DFT results

GFN1-xTB (tight binding) gives AgCu8 in R-3 a ΔE (vs. I4/mmm phase) of -20.34 meV/atom.

RPA@r2SCAN gives SnSe in #216 (remark: doubtful: it includes the strain energy of another functional's geometry) a ΔE (vs. I4/mmm phase) of 341.5 meV/atom.

PET-OMAD-S (machine-learned potential) predicts that Li4Zn3 in #166 (started as R-3m) has a ΔE (vs. I4/mmm phase) of -31.69 meV/atom.

SevenNet-l3i5 (machine-learned potential) gives HgF in #186 (remark: doubtful: it includes the strain energy of another functional's geometry) a ΔE (vs. I4/mmm phase) of 277.9 meV/atom.

SCAN predicts that WZnAl2 in I-4m2 (remark: doubtful: it includes the strain energy of another functional's geometry) has a ΔE (vs. I4/mmm phase) of 11.44 meV/atom.

HSE06 hybrid DFT predicts that CaNi2Sb2 in P4/nmm (remark: doubtful: it includes the strain energy of another functional's geometry) has a ΔE (vs. I4/mmm phase) of -9.79 meV/atom.

RPA@r2SCAN gives PdCu2Si in #119 a ΔE (vs. I4/mmm phase) of -6.99 meV/atom.

DFT-LDA predicts that Rh2Al3 in #70 (remark: doubtful: it includes the strain energy of another functional's geometry) has a ΔE (vs. I4/mmm phase) of 28.04 meV/atom.

DFT-LDA gives XeF2 in #225 (remark: doubtful: it includes the strain energy of another functional's geometry) a ΔE (vs. I4/mmm phase) of 705.5 meV/atom.

HSE06 hybrid DFT predicts that GaSe in #225 (remark: doubtful: it includes the strain energy of another functional's geometry) has a ΔE (vs. I4/mmm phase) of 47.44 meV/atom.

RPA@r2SCAN predicts that PtAg3 in #194 (started as P63/mmc) has a ΔE (vs. I4/mmm phase) of 161.5 meV/atom.

AM05 predicts that La3Au2 in #167 (remark: doubtful: it includes the strain energy of another functional's geometry) has a ΔE (vs. I4/mmm phase) of 63.21 meV/atom.